DFT results

2H-WS2 (P63/mmc), N–Cl complex (NS–ClS), 2H polytype, at the measured lattice, charge 0, C3v symmetry, atom: the defect's N, with 3 W as neighbours by r²SCAN → Einstein wavenumber ν̃_E in the stiffest direction with the remaining atoms held fixed 620 cm-1, Einstein wavenumber along the intermediate principal axis (all other atoms fixed) 614 cm-1, lowest principal Einstein frequency of the atom with the rest of the lattice held fixed 558 cm-1
Al(OEt)3 adsorbed on hydroxylated α-Al2O3(0001), with 15.3 bridging OH per nm², associative (non-dissociative) adsorption at 0.73 nm⁻² by RPBE-D3//r2SCAN+rVV10 (remark: not checked against measurements; counts from the monomer, though the vapour can be largely dimers) → E_ads (negative for stable adsorption) -2.62 eV